Calculated properties

1. AlBN2 (Pm, no. 6): hybrid DFT (HSE06) theoretical smallest direct gap 4.490 eV
2. In4P2BiSb (P-4m2, no. 115): PET-OMAD-S (machine-learned potential) (remark: without LO-TO splitting) highest zone-center phonon frequency 284 cm⁻¹
3. Ag3AlGa2O6 (C2/m): HISS volume 11.5 Å³ per atom
4. Pb2OFBr (Cmme, no. 67): hybrid DFT (HSE06) highest zone-centre vibration of the computed cell 441.1 cm⁻¹
5. HfSi2C3 (Imm2, no. 44): PET-OMat-S (machine-learned potential) volume 12.2 Å³ per atom
6. TaNb2Mo5 (I4/mmm, no. 139): DFT (PBEsol) (remark: without LO-TO splitting) highest zone-center phonon frequency 264 cm⁻¹
7. PtRh2 (I4/mmm, no. 139): HSE12+SOC density of states within about 0.2 eV of the Fermi level 0.890 states/eV per atom, mean Fermi velocity 5.825 10⁵ m/s
8. Ti2NbAu (P4/mmm, no. 123), in the Zr2NbAu lattice: r²SCAN+SOC density of states within about 0.2 eV of the Fermi level 1.216 states/eV per atom, mean Fermi velocity 2.909 10⁵ m/s